Simulation summary

Crystal; Space group; System; Theory; Volume per atom [Å³/atom]
Br5CsMgRb2; #71; -0.75% equibiaxial strain in (100); LDA; 34.1
SiTiV; #139; -; r2SCAN+SOC; 14.3